[r2SCAN meta-GGA] amorphous InGaZnO4 (cooled at 3 K/ps), Ga atom (neighbours O at 1.82, 1.82 and 1.85 Å; nearest metal Ga at 2.90 Å; 2.4 Å from the defect) at an O vacancy holding one H (charge 0; as H on metal; the missing O was bonded to 1 In, 1 Ga and 1 Zn; nearest metals Zn at 1.7 Å, In at 2.0 Å, Ga at 2.4 Å, Ga at 3.4 Å and Ga at 3.6 Å) (remark: not checked against measurements; a learned potential made the glass; this method's Ga and In couplings were 30 to 70% too small in two measured radicals; the isotropic part lacks core polarization; this form is never the stable one in HSE06): isotropic hyperfine parameter for ⁶⁹Ga = 735 MHz, smallest-magnitude principal value of the ⁶⁹Ga hyperfine tensor = 686 MHz, ⁶⁹Ga hyperfine tensor eigenvalue of second-largest magnitude = 694 MHz, ⁶⁹Ga hyperfine tensor eigenvalue of greatest magnitude = 825 MHz
[r2SCAN+rVV10] nonpolar o-phase (Pbcn) HfO₂ (101) film with 3 layers of metal ions and vacuum on both sides, clean slab, indexed to a 4.9 × 5.7 × 5.2 Å bulk cell (remark: this method missed its lab check; the film left that phase as it relaxed, and what it became depends on the search): cation interlayer relaxation Δd_1,2 vs. bulk (counted from the surface inward, top and bottom averaged) = -6.6 %